Within PBE+D3(BJ), neutral Cu_i in In4TeSeS2 (P3m1, No. 156) (-1.5% biaxial epitaxial strain on (0001) (ordered-phase indexing), 32-atom simulation cell, elemental phases as reference) is found to have a formation energy of 1.34 eV.

Neutral V_Zr in ordered Zr0.5Ti0.5Si (P2_1/m, No. 11) (pure-element reservoirs, 32-atom supercell) was studied in r2SCAN meta-GGA (remark: doubtful: it includes the strain energy of another functional's geometry), where its formation energy equals 3.78 eV.

Neutral Ge_Si (site 2 of 5) in ordered TiSi0.875Ge0.125 (P2/m, No. 10) (pure-element reservoirs, 32-atom supercell) was studied in PET-OMAD-S (machine-learned potential) (remark: doubtful), where its formation energy equals 0.20 eV.

Neutral O_i in Sn2GeSiO8 (Cmm2, No. 35) (pure-element reservoirs, 48-atom supercell) was studied in SevenNet-l3i5 (machine-learned potential), where its formation energy equals 2.50 eV.